monoclinic HfO2 in P2_1/c, complex of indium incorporated on the hafnium sublattice and niobium incorporated on the hafnium sublattice, charge +1, spin 1/2, about C1 symmetry, nucleus: Nb with 7 O at 1.88 to 2.26 Å, part of the defect, 3.75 Å from the atom with the most spin by HSE06 (remark: transition-metal guests' couplings missed their lab check) => principal ⁹³Nb hyperfine value (smallest in size) -0.14 MHz, principal ⁹³Nb hyperfine value (middle in size) -0.70 MHz, principal ⁹³Nb hyperfine value (largest in size) -0.80 MHz, core-polarization part of the isotropic ⁹³Nb hyperfine coupling 0.06 MHz